Calculated properties

Formula & Symmetry & Case & Functional & Remark & Result \\
\hline
zincblende GaP & F$\bar{4}$3m, #216 & Mo dopant on a Ga site, charge-state-specific ground-state geometry & r²SCAN & not checked against measurements & V$_{rel}$ (q = 0) 2.2 Å³; minimum dE_f/dε over defect orientations for biaxial tensile strain in the (001) plane, charge state 0 -23 meV/%; max. slope of formation energy vs. (001) biaxial tensile strain across orientational variants of the defect, charge 0 4 meV/%; strain sensitivity of the defect formation energy under [110] uniaxial tensile stress, signed minimum over orientations (q = 0) -11 meV/%; highest slope of formation energy vs. tensile strain among defect orientations, uniaxial stress along [110], charge 0 2 meV/% \\
diamond cubic Si & Fd$\bar{3}$m, #227 & defect pair of a substitutional Se dopant and a substitutional Al dopant, charge 0, spin 1/2, about C3v symmetry, nucleus: Si with 4 Si at 2.35 to 2.36 Å, 5.83 Å from the atom with the most spin, mean of 3 alike & HSE06 & probably depends on the cell's size; the isotropic part lacks core polarization & ²⁹Si principal hyperfine coupling constant (smallest in magnitude) -15.9 MHz; ²⁹Si hyperfine parameter A$_2$ (principal values ordered by magnitude) -16.0 MHz; largest-magnitude principal value of the ²⁹Si hyperfine tensor -16.7 MHz \\
gas-phase dissociative electron attachment e⁻ + Sn(OH)(iPr-amd) → Sn(iPr-amd)⁻ + OH & - & iPr-amd: N,N'-diisopropylacetamidinato & ωB97M-V//ωB97X-D3(BJ) & not checked against measurements & thermochemical threshold E$_{th}$(0 K) 3.81 eV \\
a-In–Ga–Zn–O with cation ratio In:Ga:Zn = 4:1:1 & - & Zn atom (bonded to 4 O; 4.00 Å from the defect) at an O vacancy (charge 0; the missing O was bonded to 4 In; nearest metals In at 1.8 Å, In at 2.1 Å, In at 2.2 Å, In at 2.8 Å and In at 3.5 Å) & LAK on r²SCAN geometries & such values missed their lab check; a learned potential made the glass; includes a lasting rearrangement of the glass & ⁶⁷Zn quadrupole coupling constant (C_Q) -22.1 MHz \\
the aqueous cleavage of the Ga-N bond of Ga(NH2)2(NH3)-NHGa(NH2)2(NH3) (a cluster model of GaN) by F⁻ & - & 3 further explicit waters, etchant at 1 mol/L, a path on which the metal first binds the new group & ωB97M-V/C-PCM//B3LYP-D4 & this method missed its lab check; the metal has fewer neighbors than in many solids, so may react far more easily than its film; the metal may hold too few waters; ωB97M-V's barriers on metals are below measured ones; forms with a further bridge, which can be much lower, were left out & maximum Gibbs energy rise from the reactants or any minimum to a later transition state at 25 °C 53.2 kJ mol⁻¹; log10(k$_{Eyring}$/s⁻¹) per bond at 25 °C with 1 mol/L etchant 3.5 \\
V_Ga-H complex near the interface of SiO$_2$ on polar GaN faces & - & 3.3 Å deep in GaN, interface 1, Ga-face (0001) GaN/SiO$_2$ & r²SCAN & one site in one model; the same calculation in HSE06 missed its lab check & (0/-1) charge transition level above the VBM of GaN 0.54 eV; (-1/-2) charge transition level above the VBM of GaN 1.21 eV \\
SiO$_2$/Si(001) & - & O atom (bonded to 2 Si at 1.63 Å with an angle of 128°; 1.5 Å from the defect's centre; 1.8 Å into the amorphous SiO2 from the interface) at a regular Si-Si bond with added 2 F (charge 0; 1.1 Å into the amorphous SiO2 from the interface) in a stack & r²SCAN ΔSCF on HSE06 geometries & atoms' shifts narrowly missed their lab check; one small model of the interface; atoms move off their sites & O 1s chemical shift from the average binding energy in the bulk-like region of the amorphous SiO$_2$ in the absence of the defect -0.30 eV \\
hydroxylated wurtzite ZnO(0001) with a bridging OH density of 5.6 × 10¹⁴ cm⁻² & - & surface O atom (bonded to H and 2 Zn; accepting an H bond from O; 0.1 Å above the adsorbate-free surface's top heavy atom) beside the adsorbed product of the step O-H* + Ta(NMe2)5 → O-Ta(NMe2)4* + HNMe2, surface concentration Γ = 0.92 nm⁻² & PBEsol ΔSCF on r²SCAN+rVV10 geometries & its lab check passed, but had no case like this; the slab has an unscreened polarization field; the slab's own field lowers the top's lines by roughly 0.2 eV against the substrate's; the product may have lower forms & O 1s binding energy (referenced to the vacuum level of the adsorbate-free surface, calibrated to one measured line) 534.50 eV; XPS chemical shift of O 1s from the substrate component 0.98 eV \\
Σ9 (221)[1$\bar{1}$0] STGB in fcc Cu & - & uniaxial tension normal to the boundary at 0 K, in-plane lattice fixed, 40-site bicrystal, narrowest width 2.5 Å, boundary spacing 12 Å, 450 eV plane-wave cutoff, strain relative to the clean bicrystal's length & r²SCAN & a rearranged structure's, as it gave way in part first, so it may depend much on the loading steps & length of the most elongated Cu–Cu bond at the maximum stress 3.62 Å; maximum cavity radius at peak stress, measured to the closest nucleus 2.1 Å; maximum interatomic lateral slip at the point of maximum stress 0.5 Å \\
a-In–Ga–Zn–O with cation ratio In:Ga:Zn = 10:1:1 & - & O atom (neighbours Ga at 1.85 Å (which has 4 O), Zn at 2.09 Å (5 O), In at 2.10 Å (4 O); 3.0 Å from the defect) at an O vacancy holding one H (charge +1; as H on metal; the missing O was bonded to 3 In and 1 Ga; nearest metals Ga at 1.9 Å, In at 2.3 Å, In at 2.5 Å, In at 2.8 Å and In at 3.5 Å) & r²SCAN & such values missed their lab check; a learned potential made the glass; the sign means little, as η is near 1 & ¹⁷O C_Q 3.99 MHz; EFG asymmetry parameter η 0.98 \\
Cl adsorbed on the Al/Rh-terminated (110) surface of RhAl with 8.9 preadsorbed O atoms per nm² & - & cell cross-section 1.01 nm^2 & r²SCAN+rVV10//rev-vdW-DF2 & the same calculation in rev-vdW-DF2 missed its lab check on clean surfaces; the surface itself rearranges; may include a further rebuilding of the surface & E$_{ads}$ (negative if bound) -3.90 eV; change in adsorbate binding energy from the clean surface (positive = weakened, negative = strengthened) -0.21 eV \\
single Mg atom on freestanding monolayer 1H-MoTe$_2$ with a V_Mo defect & - & adatom at its adsorption site, supercell with 62 sheet atoms & r²SCAN+rVV10 & the spin state depends on the k-mesh & highest occupied molecular orbital (HOMO) energy with respect to the vacuum on the atom's side of the sheet -5.03 eV; bottom empty electronic level, measured from the vacuum level on the side where the atom sits -4.90 eV \\
α-Al$_2$O$_3$ & R$\bar{3}$c, #167 & defect pair of a native O interstitial and a La dopant on an Al site, charge +1, spin 1/2, about C1 symmetry, nucleus: O with 3 Al at 1.81 to 1.93 Å and 1 La at 2.16 Å, 2.4 Å from the atom with the most spin & PBEsol on HSE06 geometries & - & ¹⁷O A$_{iso}$ -3.31 MHz; electron–nuclear dipolar coupling constant T for ¹⁷O (A∥ = A$_{iso}$ + 2T) -6.26 MHz; ¹⁷O quadrupole coupling constant 2.96 MHz; site spin magnetisation (Voronoi-cell integration) 0.035 electrons \\
amorphous phase of La$_2$Hf$_2$O$_7$ & - & reaction Hf-O + NH3 → Hf-NH2 + H-O of one molecule with one Hf-O bond, at one 1.99 Å bond picked for a low product, with the attacked Hf bonded to 5 O, and the leaving O to 2 Hf and 2 La at angles of 95°, 124° and 127° to the bond & r²SCAN+rVV10 & barely checked against measurements; a learned potential made the glass; other bonds change too; probably about 0.2 eV too low, to judge by coupled cluster on molecules; the search is unsure in glasses with a metal; the attacked bond doesn't fully break; a higher saddle may lie on the way & energy of the transition state with respect to the separated reactants (free molecule and glass) 0.88 eV \\
orthorhombic ZrSi$_2$ & Cmcm, #63 & Pd at an interstitial site & optB86b-vdW on r²SCAN geometries & not checked against measurements & heat of solution of Pd from bulk palladium -0.04 eV \\
AlN(10$\bar{1}$0) passivated with OH on Al and H on N, one on each top-layer atom & - & reaction O-H* + Ti(NMe2)4 → O-Ti(NMe2)3* + HNMe2 (first ligand exchange), periodic surface cell, 0.93 nm² & r²SCAN+rVV10 & other bonds change too & Ti-O bond length of the newly formed bond in the product 1.80 Å \\
decomposition of SiH$_3$Cl* to SiH$_3$* + Cl* over Ni/Si-terminated NiSi(111) in the presence of coadsorbed CH$_2$CHCH$_2$ (1.7 nm⁻²) & - & cell cross-section 1.16 nm^2 & r²SCAN+rVV10//rev-vdW-DF2 & the same calculation in rev-vdW-DF2 missed its lab check on clean surfaces' barriers; the clean surface was searched harder than the layer; it binds differently on the clean surface & change in apparent activation energy relative to the clean surface, both measured from the gas phase -0.51 eV \\
third stable intermediate on the aqueous H$_3$PO$_4$ pathway for Ta-O bond breaking in TaO(OH)$_2$-OTaO(OH)$_2$ as a cluster model of Ta$_2$O$_5$ & - & 6 further explicit waters, etchant at 1 mol/L, a path on which the metal first binds the new group; at this point: with the bond whole and a new group other than water on the metal & B3LYP-D4/C-PCM & - & Ta(central)–O(leaving) bond length 2.330 Å \\
amorphous Ga2O3 & - & O atom (bonded to 4 Ga at 1.84 to 2.10 Å), defect-free, quenched sample 6 & r²SCAN & such values missed their lab check; a learned potential made the glass & ¹⁷O C_Q -2.91 MHz; EFG asymmetry parameter η 0.66 \\
pristine (001) facet of m-HfO$_2$ & - & Si atom (bonded to 3 H and Si, and to O and Hf of the surface) of intact adsorbed Si2H6, surface concentration Γ = 0.95 nm⁻² & HSE06 ΔSCF on r²SCAN+rVV10 geometries & not checked against measurements; the surface is metastable, as it has a lower form; at best metastable, as a reacted form is lower; a bond of the surface opens & ΔBE(Si 2p3/2) vs. Si bonded to 3 H and Si in Si$_2$H$_6$(g) 0.44 eV \\
Mo diffusion along the (21-31) twin boundary in hcp Ru & - & - & PBEsol & the same calculation in r2SCAN missed its lab check & energy of substitutional Mo relative to the lowest-energy Mo configuration there 0.00 eV; energy of substitutional Mo paired with an Ru-site vacancy, relative to the lowest-energy Mo state there 1.39 eV; relative energy of the Mo interstitial or interstitialcy, referenced to the most stable Mo state there 1.70 eV \\
a-InZnO (In:Zn = 1:2) & - & 84 O atoms, melt-quench model no. 4, without defects & r²SCAN & not checked against measurements; a learned potential made the glass & average initial-state chemical shift in O 1s binding energy for the 6 atoms coordinated to 2 In and 1 Zn, with respect to the mean over all oxygen atoms -0.16 eV; average initial-state chemical shift in O 1s binding energy for the 27 atoms coordinated to 2 In and 2 Zn, with respect to the mean over all oxygen atoms 0.04 eV; average initial-state chemical shift in O 1s binding energy for the 4 atoms coordinated to 3 In and 1 Zn, with respect to the mean over all oxygen atoms 0.06 eV; mean O 1s core-level binding-energy shift in the initial-state approximation for the 3 sites bonded to 4 In, with respect to the mean of all O sites 0.27 eV; average initial-state chemical shift in O 1s binding energy for the 5 atoms coordinated to 1 In and 2 Zn, with respect to the mean over all oxygen atoms -0.46 eV; average initial-state chemical shift in O 1s binding energy for the 28 atoms coordinated to 1 In and 3 Zn, with respect to the mean over all oxygen atoms 0.02 eV \\
Al(100) + 12.6 N/nm² (adsorbed on the bare surface) & - & 1.27 nm^2 surface supercell & r²SCAN+rVV10 & a rebuilt layer, which a real surface needn't reach & number of cleaved back bonds in the supercell 54 \\
bilayer of WSiGeN4 (N-Si-N-W-N-Ge-N from the bottom) in AbBcBbA CaAbAaC stacking & - & anion positions in capital letters, lowest atomic plane first & rev-vdW-DF2 & not checked against measurements & valence band edge E$_v$ relative to the vacuum above the top surface -5.718 eV; conduction-band minimum (CBM) measured from the upper-surface vacuum level -4.696 eV \\
hydrogen interstitial (H_i) in a-In-Al-Zn-O with In:Al:Zn = 3:1:2 & - & H bound to In/Zn at 1.73/1.94 Å, q = -1, no O closer to H than the one at 2.28 Å & r²SCAN & a learned potential made the glass; this method's wavenumbers just missed their lab check & maximum harmonic vibrational wavenumber of H 1769 cm-1; Bader charge of H -0.39 e \\
RuCp2 adsorbed on bare β-Si3N4(0001) & - & molecular adsorption, coverage 0.67 nm⁻² & r²SCAN+rVV10 & partly dissociated, with a bond stretched by over 18%; the surface is metastable, as it has a lower form & E$_{def}$(adsorbate) 6.77 eV; adsorbate-surface interaction energy E$_{int}$ at the adsorbed geometry -12.06 eV \\
Mo(110), with half a layer of O in threefold hollows (2×1) & - & surface Mo atom (bonded to 2 O and 10 Mo, and to O of the adsorbate; 1.1 Å below the adsorbate-free surface's top heavy atom) beside the adsorbed product of the step MoO2Cl2 → MoO2Cl* + Cl*, coverage 0.89 per nm² & r²SCAN+rVV10 & the product may have lower forms & d$_{min}$(Mo–O) 2.02 Å; longest Mo-O bond distance 2.18 Å; shortest Mo–Mo bond 2.58 Å; longest Mo-Mo bond distance 3.24 Å; Mo(surface)-O(adsorbate) bond distance 2.27 Å \\
isolated Fe(ads) at step B (triangular microfacet) of Zn(0001) & - & - & RPBE & the same calculation in r2SCAN+rVV10 missed its lab check on barriers; the adatom is metastable, as it's lower once it enters or rearranges the surface; it may sink or react before it hops & step-edge diffusion barrier (hopping along the step's foot) 0.300 eV \\
a-InGaO (In:Ga = 1:2) & - & O atom (bonded to 1 In and 1 Ga; 2.70 Å from the defect) at interstitial H (charge -1; as a hydroxyl; nearest metals Ga at 2.4 Å, Ga at 2.5 Å, Ga at 2.6 Å, Ga at 2.6 Å and In at 2.8 Å) & LAK on r²SCAN geometries & such values missed their lab check; a learned potential made the glass; metals trap two of the electrons, and in HSE06 such forms are almost never as stable as charge +1; includes a lasting rearrangement of the glass & ¹⁷O C_Q -6.58 MHz \\
a-In–Ga–Zn–O with cation ratio In:Ga:Zn = 3:2:1 & - & O atom (of a hydroxyl; neighbours Ga at 1.82 Å (which has 4 O), In at 2.20 Å (4 O); H at 0.979 Å; 0.98 Å from the defect) at interstitial H (charge -1; as a hydroxyl; nearest metals Ga at 2.4 Å, In at 2.8 Å, In at 3.0 Å, In at 3.2 Å and Ga at 3.2 Å) & LAK ΔSCF on r²SCAN geometries & a learned potential made the glass; it may ionize in a larger cell; metals trap two of the electrons, and in HSE06 such forms are almost never as stable as charge +1; includes a lasting rearrangement of the glass; without the cell's charged background, about 0.2 eV higher per unit of positive charge & ΔE$_B$(O 1s) with respect to the pristine-film O average 1.03 eV \\
thermal ALD of Ni on Ni(111) from Ni(iPr-dad)2, then N$_2$O & - & doses: 10 Pa for 2 s then 100 Pa for 10 s, with 5 s purges, iPr-dad: 1,4-diisopropyl-1,4-diazabutadiene & a mean-field microkinetic model on optB88-vdW//rev-vdW-DF2 (worse than guessing on published processes) & this model missed its lab check; the model has no sink for the precursor's carbon, so any that stays limits growth; no sign that the precursor is stable & upper temperature limit of the ALD window (scanned from 50 to 400 °C) 400 °C \\
[Zn(NH$_2$OH)$_3$(H$_2$O)$_3$]²⁺ dissolved in water & - & octahedral, singlet, ligand bound by 1 O on N and 2 amine N, protonated at O on N ×2 and amine N; ligand, in any protonation state: hydroxylamine & ωB97M-V/SMD//B3LYP-D4 with no outer waters & - & E$_{HOMO}$ -10.291 eV; LUMO eigenvalue (state may have diffuse character) 0.486 eV; continuum solvation energy -871.0 kJ mol⁻¹; μ (center-of-mass origin) 10.69 D \\